DFT results

PBEsol ΔSCF on r²SCAN+rVV10 geometries gives a surface Hf atom (bonded to 5 O, and to O of the adsorbate; 1.7 Å below the adsorbate-free surface's top heavy atom) beside reacted acetic acid (split into C2H3O2 (on Hf) and H (on O)) on HfO2 (amorphous, bare surface) (surface coverage 0.84 nm⁻²) (remark: its lab check passed, but had no case like this; one small patch, and a learned potential made the glass; its calibration, in a metal, may not carry over; other products may be lower; less sure for a transition metal in a compound) a Hf 4f7/2 binding energy (referenced to the vacuum level of the adsorbate-free surface, calibrated to one measured line) of 21.67 eV.